First-principles data

With GGA-PBEsol, we obtain for the band of the C-H stretch of CH3 bonded to N (the 6th highest in wavenumber of 7 such; 4 modes per cell) at the reacting site after the step Ta(NMe2)5 → Ta(NMe2)4* + NMe2* on bare Ru(0001) (1.0 nm² cell) (remark: another conformer than in r2SCAN+rVV10; the product may have lower forms) an average length of the stretching bonds of 1.133 Å.

Calculations on the band of the O-H stretch of hydrogen-bonded OH bonded to Si (one mode per cell) at the reacting site after the step Hf-O-H* + TiCl4 → Hf-O-TiCl3* + HCl (earlier: HfCl4 binds at O-H and loses Cl as HCl, then H2O replaces the grafted group's Cl with OH, releasing HCl (three times)) on α-cristobalite SiO2(101) with a single-silanol density of 4.9 nm⁻² (cell covering 1.6 square nanometres) with r²SCAN+rVV10 (remark: the product may have lower forms) yield an average length of the stretching bonds of 0.974 Å, an axial component of the bond's Cartesian interatomic force constant of 43.3 eV/Å² and a length of the H···O hydrogen bond of 1.86 Å.

With r²SCAN+rVV10, we obtain for the band of the antisymmetric Mo-C stretch of C bonded to three Mo and O (mixed with the skeletal bend at C bonded to three Mo and O; one mode per cell) at the reacting site after the step CoCp(CO)2 → Co(C5H5)(CO)* + CO* on clean Mo(110) surface (cell covering 1.1 square nanometres) (remark: the product may have lower forms) an average length of the stretching bonds of 2.308 Å, an axial component of the bond's Cartesian interatomic force constant of 4.6 eV/Å² and a participation of the named motion in the band of 60 %.

With rev-vdW-DF2, we obtain for the band of the O-H stretch of OH bonded to two Hf (2 modes per cell) at the reacting site before the step O-H* + RuCp2 → O-Ru(C5H5)* + CpH on HfO2(-111) (monoclinic, hydroxylated, terminal OH 2.3/nm², bridging OH 2.3/nm²) (cell covering 1.3 square nanometres) an average length of the stretching bonds of 0.975 Å.

With rev-vdW-DF2, we obtain for the band of the antisymmetric N-H stretch of weakly hydrogen-bonded NH2 bonded to Hf and Si (2 modes per cell) at the reacting site after the step N-HfCl3* + N2H4 → N-HfCl2(NHNH2)* + HCl (earlier: HfCl4 binds at N-H and loses Cl as HCl) on β-Si3N4(0001) with NH2 and NH coverages of 6.0 and 6.0 nm⁻² (cell covering 1.5 square nanometres) (remark: the product may have lower forms) an average length of the stretching bonds of 1.024 Å.

With rev-vdW-DF2, we obtain for the band of the symmetric C-H stretch of CH3 bonded to C (2 modes per cell) at the reacting site before the step O-SiH2(NEt2)* + H2O → O-SiH2(OH)* + HNEt2 (earlier: SiH2(NEt2)2 binds at O-H and loses NEt2 as HNEt2) on amorphous InGaZnO4 with a surface OH density of 6.9 nm⁻² (cell covering 1.2 square nanometres) (remark: one small patch, and a learned potential made the glass) an average length of the stretching bonds of 1.102 Å.

Calculations on the band of the O-H stretch of hydrogen-bonded OH bonded to three Al (4 modes per cell) at the reacting site before the step O-H* + HfCl4 → O-HfCl3* + HCl on OH-terminated α-Al2O3(1-102) with 4.1 terminal OH nm⁻² and 4.1 bridging OH nm⁻² (cell covering 1.2 square nanometres) with r²SCAN+rVV10 yield an average length of the stretching bonds of 1.013 Å, an axial component of the bond's Cartesian interatomic force constant of 28.9 eV/Å² and a length of the H···O hydrogen bond of 1.65 Å.